First-principles data

r2SCAN predicts that the (101) facet of Mn3Co4Ge (space group #139) (Ge termination above Co) has a work function of 4.8 eV.
r2SCAN gives the (0001) surface of Nb7Ni6 (space group R-3m) (ending in Nb over Nb and Nb) a work function of 4.2 eV.
r2SCAN predicts that the (0001) facet of ε-tricobalt nitride (N termination above 3 Co) has a work function of 5.6 eV.
r2SCAN predicts that the (01-1) facet of ordered In0.7Ga0.3 (space group #2) (In termination above Ga) has a work function of 4.1 eV.
r2SCAN predicts that the (100) facet of YHfAu4 (space group #123) (YAu2 termination above HfAu2) has a work function of 3.6 eV.
r2SCAN predicts that the (100) facet of Fe2MoAl (space group #225) (MoAl termination above 2 Fe) has a work function of 4.3 eV.
r2SCAN predicts that the (0001) surface of GdRh3B2 (space group P6/mmm) (ending in GdB2 over 3 Rh) has a work function of 2.9 eV.
r2SCAN predicts that the (001) facet of SrPtCuGa2 (space group #129) (Ga termination above 2 Cu) has a work function of 4.4 eV.
r2SCAN+rVV10 predicts that the (001) facet of tantalum ditelluride (space group #12) (2 Te termination above Ta) has a work function of 4.7 eV.
r2SCAN gives the (20-1) facet of Hf2Zr2C3 (space group #12) (Hf termination above C) a work function of 3.8 eV.
r2SCAN gives the (011) facet of TaCo2B (space group #14) (B termination above Co) a work function of 4.7 eV.
r2SCAN predicts that the (111) facet of Pd2HfIn (space group #225) (half a layer of In termination above Pd) has a work function of 4.6 eV.
r2SCAN predicts that the (100) facet of L10 MgIn (half a layer of Mg termination above In) has a work function of 3.7 eV.
r2SCAN gives the (100) facet of Hf2Nb2C3 (space group #12) (C termination above Hf) a work function of 5.6 eV.
r2SCAN gives the (110) facet of Mn3AlC (space group #221) (half a layer of Mn termination above MnAlC) a work function of 3.7 eV.
r2SCAN gives the (11-2) facet of La5Pd2O12 (space group #12) (O termination above PdO4, O and 5 La) a work function of 5.3 eV.
r2SCAN gives the (10-10) surface of SrLaZn2Si2 (space group P-3m1) (ending in ZnSi over SrLa) a work function of 4.6 eV.
r2SCAN gives the (100) facet of VAuAl (space group #129) (VAuAl termination above VAuAl) a work function of 3.9 eV.
As measured, Fe (Im-3m) has a work function of 4.7 eV (approximate). r2SCAN gives the (0001) facet of hcp iron (Fe termination above Fe) a work function of 5.0 eV.
r2SCAN predicts that the (0001) facet of LuAuSi (space group #187) (Lu termination above Au) has a work function of 3.2 eV.
r2SCAN gives the (110) surface of pyrochlore Lu2V2O7 (space group Fd-3m) (ending in 2 O over LuV) a work function of 3.6 eV.
r2SCAN gives the (111) facet of Pd2ZrGa (space group #225) (Ga termination above Pd) a work function of 4.5 eV.
r2SCAN predicts that the (112) facet of Zr2Ni2InSb (space group #122) (2 Zr termination above 2 Ni) has a work function of 3.3 eV.
r2SCAN+rVV10 predicts that the (001) facet of HgGeSe (space group #12) (HgSe termination above Ge) has a work function of 4.5 eV.